Calculated properties

A Na–vacancy defect pair (Na_Mg–V_O) in MgO (charge 0, spin 1/2, about C4v symmetry, nucleus: Mg with 5 O at 2.03 to 2.09 Å, with the most spin) was studied in HSE, where its ²⁵Mg NQCC equals 5.22 MHz, its asymmetry parameter η equals 0.00, its atomic spin population (Voronoi partitioning) equals 0.156 electrons, its s-orbital spin population in the atom's PAW sphere equals 0.007 electrons, its p-projected spin magnetization within the atom's PAW sphere equals 0.009 electrons and its d-projected spin magnetization within the atom's PAW sphere equals 0.004 electrons.